monoclinic GaAl7N8 (Cm), Au_i, ordered phase of the alloy / HSE06 (remark: a lower state may be missing; not converged with the cell's size; spin-orbit coupling matters here, and is left out; less sure for a partly filled d or f shell; the host's gap may be too narrow; this method missed its lab check) / charge-state transition level (1+/1-) referenced to the VBM: 4.34 eV / charge-state transition level (1+/1-) under the CBM: 0.89 eV
polar orthorhombic hafnium dioxide (Pca21), F_O-Mg_Hf, lowest-energy configuration for each charge state / HSE06 (remark: not checked against measurements) / charge-state transition level (1-/3-) referenced to the VBM: 5.79 eV / pressure coefficient of the (-1/-3) transition level relative to the valence band maximum: 18 meV/GPa / linear pressure coefficient of E_CBM − ε(-1/-3): -9 meV/GPa
4H-SiC (P63mc), P on C's site next to Ti on Si's site, on the quasi-cubic site of C and the quasi-cubic site of Si, net spin 0 μB at charge +1 and 1 μB at charge 0 / r2SCAN (remark: this method missed its lab check) / charge-state transition level (1+/0) referenced to the VBM: 2.04 eV / charge-state transition level (1+/0) under the CBM: 0.57 eV
wurtzite aluminum nitride (P63mc), Sc_Al-Y_Al, lowest-energy configuration for each charge state / r2SCAN (remark: its two charges lie on unlike sites or axes; not checked against measurements) / charge-state transition level (0/1-) referenced to the VBM: 4.74 eV / pressure coefficient of the (0/-1) transition level relative to the valence band maximum: 18 meV/GPa / linear pressure coefficient of E_CBM − ε(0/-1): 24 meV/GPa
CuAu-type InGaAs2, Pd_Ga, overall spin moment 0 μB when the defect charge is +1, 1 μB when it is 0 / DD-r2SCAN / charge-state transition level (1+/0) referenced to the VBM: 0.10 eV / charge-state transition level (1+/0) under the CBM: 0.55 eV
rutile MgF2 (P42/mnm), Se on F's site / HSE06 (remark: an unsure finite-size correction; the carriers may be the host's own; a charge may not be stable; the host's gap may be too narrow; not checked against measurements) / charge-state transition level (5+/4+) referenced to the VBM: 0.47 eV / charge-state transition level (5+/4+) under the CBM: 8.99 eV
α-quartz SiO2 (P3221), C on Si's site next to interstitial H, net spin 0 μB at charge +1 and 1 μB at charge 0, in a metastable form at charge 0 / DD-r2SCAN (remark: one charge is never the lowest (negative U)) / charge-state transition level (1+/0) referenced to the VBM: 6.71 eV / charge-state transition level (1+/0) under the CBM: 3.87 eV
monoclinic IGZO (P2/m), Mg_Zn-F_i, ordered cations, spin moment of 1 μB in the 0 charge state and 0 μB in the -1 charge state / DD-r2SCAN (remark: the same atoms are lower as another defect) / charge-state transition level (0/1-) referenced to the VBM: 1.55 eV / charge-state transition level (0/1-) under the CBM: 2.53 eV
diamond-cubic germanium, In_Ge-F_i, lowest-energy configuration for each charge state / r2SCAN (remark: the pair may not be bound) / charge-state transition level (0/2-) referenced to the VBM: 0.36 eV / pressure coefficient of the (0/-2) transition level relative to the valence band maximum: -20 meV/GPa / linear pressure coefficient of E_CBM − ε(0/-2): 67 meV/GPa
Ga7AlAs8 (F-43m), Na on Al's site, an ordered alloy / r2SCAN with HSE06 band edges (remark: spin-orbit coupling matters here, and is left out; a charge may not be stable) / charge-state transition level (0/1-) referenced to the VBM: 0.29 eV / charge-state transition level (0/1-) under the CBM: 1.19 eV / charge-state transition level (1-/2-) referenced to the VBM: 0.47 eV / charge-state transition level (1-/2-) under the CBM: 1.02 eV
zinc-blende indium(III) antimonide, Au_In / r2SCAN+rVV10 with HSE06 band edges (remark: an unsure finite-size correction; spin-orbit coupling matters here, and is left out; less sure for a partly filled d or f shell; may be too deep; a charge may not be stable; only probably shallow; this method missed its lab check) / charge-state transition level (0/1-) referenced to the VBM: 0.16 eV / charge-state transition level (0/1-) under the CBM: 0.20 eV; vs expt.: InSb (F-43m): defect level above the valence band = 43 meV (for Au, acceptor), defect level above the valence band = 42.5 meV (single crystal, for Au, deep acceptor, ground state, zero-field intercept, magneto-optical photoconductivity)
zinc-blende BP (F-43m), vanadium (V, which isn't a vacancy) on B's site / r2SCAN with HSE06 band edges (remark: less sure for a partly filled d or f shell; a charge may not be stable; this method missed its lab check) / charge-state transition level (1+/0) referenced to the VBM: 0.09 eV / charge-state transition level (1+/0) under the CBM: 1.88 eV
cubic MgZn3Se4 (P-43m), Na_Zn, ordered phase of the alloy / HSE06 (remark: a lower state may be missing; a charge may not be stable; the host's gap may be too narrow; not checked against measurements) / charge-state transition level (1+/0) referenced to the VBM: 0.03 eV / charge-state transition level (1+/0) under the CBM: 2.61 eV / charge-state transition level (0/1-) referenced to the VBM: 0.20 eV / charge-state transition level (0/1-) under the CBM: 2.44 eV
an extra Ta atom in hydrogenated amorphous silicon nitride (SiN:H) with 20% H, mean over cells' lowest sites / PBEsol on r2SCAN geometries (remark: not checked against measurements; the glass is a bond-switching model; this method may prefer other sites) / charge-state transition level (3+/1+) referenced to the VBM: 0.43 eV
complex of Hf_Mo and a nearby H adatom in unsupported monolayer 2H-MoSe2 / dielectric-dependent range-separated hybrid r2SCAN (remark: the same atoms are lower as another defect; such values missed their lab check) / charge-state transition level (0/1-) referenced to the VBM: 0.98 eV / charge-state transition level (0/1-) under the CBM: 1.46 eV / ε(0/-1) vs. vacuum: -5.01 eV
Pb2ZrTiO6 (R3m), Fe on Zr's site / HSE06 (remark: less sure for a partly filled d or f shell; a charge may not be stable; the carriers may be the host's own; the host's gap is unsure; this method missed its lab check) / charge-state transition level (2-/3-) referenced to the VBM: 3.25 eV / charge-state transition level (2-/3-) under the CBM: 0.67 eV / charge-state transition level (3-/4-) referenced to the VBM: 3.48 eV / charge-state transition level (3-/4-) under the CBM: 0.44 eV
zinc-blende SiGe, Nb_Si, ordered alloy, lowest-energy configuration for each charge state / HSE06 (remark: not checked against measurements) / charge-state transition level (1+/0) referenced to the VBM: 0.10 eV / pressure coefficient of the (+1/0) transition level relative to the valence band maximum: 59 meV/GPa / linear pressure coefficient of E_CBM − ε(+1/0): -77 meV/GPa
Sn-atom interstitial in amorphous SiCN:H film material with hydrogen concentration of 21 at.%, average of the lowest-energy sites of the cells / r2SCAN (remark: not checked against measurements; the glass is a bond-switching model; the guest binds to a flaw of the glass in some cells) / charge-state transition level (2+/0) referenced to the VBM: 1.03 eV
wurtzite beryllia, F_O-V_O, lowest-energy configuration for each charge state / HSE06 (remark: its two charges lie on unlike sites or axes; not checked against measurements) / charge-state transition level (0/1-) referenced to the VBM: 7.38 eV / pressure coefficient of the (0/-1) transition level relative to the valence band maximum: 17 meV/GPa / linear pressure coefficient of E_CBM − ε(0/-1): 33 meV/GPa
hafnon (hafnium orthosilicate), Si_Hf-H_i, lowest-energy configuration for each charge state / r2SCAN (remark: one charge would lose its carrier to a band; not checked against measurements) / charge-state transition level (2+/1+) referenced to the VBM: -0.24 eV / pressure coefficient of the (+2/+1) transition level relative to the valence band maximum: -6 meV/GPa / linear pressure coefficient of E_CBM − ε(+2/+1): 31 meV/GPa
free-standing ML β-ZrNCl containing one P_N point defect / r2SCAN+rVV10 (remark: such values missed their lab check) / charge-state transition level (2+/0) referenced to the VBM: 0.87 eV / charge-state transition level (2+/0) under the CBM: 1.33 eV / ε(+2/0) vs. vacuum: -6.08 eV
one Rh interstitial in carbon-doped oxide (SiCOH) with a methyl-to-Si ratio of 1/3, average of the lowest-energy sites of the cells / HSE06 on r2SCAN geometries (remark: not checked against measurements; the glass is a bond-switching model) / charge-state transition level (2+/1+) referenced to the VBM: 1.13 eV / charge-state transition level (1+/0) referenced to the VBM: 3.38 eV / charge-state transition level (0/1-) referenced to the VBM: 5.51 eV
an extra Ca atom in amorphous Zn2SiO4, mean over cells' lowest sites / r2SCAN (remark: not checked against measurements; a learned potential made the glass; charge or spin leaves the guest in some cells; a charge between them is left out, as it didn't stay on the guest) / charge-state transition level (2+/0) referenced to the VBM: 2.59 eV
P on W's site in free-standing monolayer 2H-WSe2 / r2SCAN+rVV10+SOC (remark: such values missed their lab check) / charge-state transition level (1-/2-) referenced to the VBM: 2.03 eV / charge-state transition level (1-/2-) under the CBM: -0.62 eV / ε(-1/-2) vs. vacuum: -3.06 eV